Simulation summary

Al3Ni (Pnma), interstitial N next to a vacancy of Al, vacancy on the 4c Al site by PBEsol + defect scattering theory (remark: not checked against measurements; a host atom left its site as it relaxed) → direction-averaged residual resistivity per atomic percent in the dilute limit 45.0 μΩ cm per at.%
LiAl (Fd-3m), (N_i + V_Li) complex by r²SCAN + defect scattering theory (remark: not checked against measurements; only metastable, as the same atoms are lower as a pair) → specific residual resistivity (dilute limit) 212 μΩ cm per at.%
CoSi2 (Fm-3m), single additional Zn atom, kick-out configuration on an Co site by PBEsol + defect scattering theory (remark: not checked against measurements; less reliable, as a host atom has left its site) → specific residual resistivity (dilute limit) 13.2 μΩ cm per at.%
Os2Al3 (I4/mmm), O at a vacancy of Os near Os on Al's site, replacing one 2a Al atom by r²SCAN + defect scattering theory (remark: not checked against measurements; spin-orbit coupling would change it; it's magnetic in only some functionals) → direction-averaged residual resistivity per atomic percent in the dilute limit 99.4 μΩ cm per at.%, specific residual resistivity along the a axis (dilute limit) 54.8 μΩ cm per at.%, c-axis residual resistivity per atomic percent in the dilute limit 188 μΩ cm per at.%
Zr3Al (Pm-3m), (N_i + V_Zr) complex by LAK + defect scattering theory (remark: not checked against measurements) → specific residual resistivity (dilute limit) 52.7 μΩ cm per at.%
Al3Hf (I4/mmm), interstitial O next to a vacancy of Hf, D022 structure by r²SCAN + defect scattering theory (remark: not checked against measurements) → direction-averaged residual resistivity per atomic percent in the dilute limit 36.2 μΩ cm per at.%, specific residual resistivity along the a axis (dilute limit) 32.6 μΩ cm per at.%, c-axis residual resistivity per atomic percent in the dilute limit 43.5 μΩ cm per at.%
Pt2Al3 (P-3m1), (O_i + V_Al) complex, Al vacancy at Wyckoff 1a by PBEsol + defect scattering theory (remark: not checked against measurements; only metastable, as the same atoms are lower as a pair) → direction-averaged residual resistivity per atomic percent in the dilute limit 37.6 μΩ cm per at.%
PdSi (Pnma), added Si atom, having taken the site of one Pd, which it pushed off by RPBE + defect scattering theory (remark: not checked against measurements; less reliable, as a host atom has left its site) → direction-averaged residual resistivity per atomic percent in the dilute limit 38.9 μΩ cm per at.%
TiSi2 (Cmcm), (C_i + V_Si) complex, vacancy on the 4c Si site whose nearest neighbor is Si at 2.51 Å, in a hole beside the vacant site by LAK + defect scattering theory (remark: not checked against measurements) → direction-averaged residual resistivity per atomic percent in the dilute limit 65.9 μΩ cm per at.%
Rh2Si (Pnma), interstitial N next to a vacancy of Rh, vacancy on the 4c Rh site whose nearest neighbor is Si at 2.47 Å by LAK + defect scattering theory (remark: not checked against measurements) → direction-averaged residual resistivity per atomic percent in the dilute limit 56.3 μΩ cm per at.%
Al5Mo (R-3c), rearranged defect that began as C on Al's site, begun on the 12c Al site by RPBE + defect scattering theory (remark: not checked against measurements; a host atom left its site as it relaxed; another form has nearly the same energy) → direction-averaged residual resistivity per atomic percent in the dilute limit 53.4 μΩ cm per at.%
Zr4Al3 (P6/mmm), (O_i + V_Al) complex by LAK + defect scattering theory (remark: not checked against measurements) → direction-averaged residual resistivity per atomic percent in the dilute limit 36.6 μΩ cm per at.%